Within HSE06, a K-on-Ce substitution in ceria (CeO₂) (space group No. 225) is found to have a highest stable defect charge state of 1 e and a lowest stable charge state of -3 e.

A F interstitial defect in ordered In₀.₂₅Al₀.₇₅P (space group No. 215) (ordered phase of the alloy) was studied in HSE06 (remark: a lower state may be missing; this method missed its lab check), where its highest stable defect charge state equals 1 e and its lowest stable charge state equals -1 e.

A P-on-S substitution in orthorhombic Sb₂S₃ (4c site, 3-fold coordinated by antimony, average site–Sb distance 2.72 Å) was studied in DD-RSH-CAM (remark: a further charge may be stable; this method missed its lab check), where its highest stable defect charge state equals 5 e and its lowest stable charge state equals -1 e.

Within HSE06, a Pd-on-Cd substitution in wurtzite CdS is found to have a highest stable defect charge state of 1 e and a lowest stable charge state of -1 e.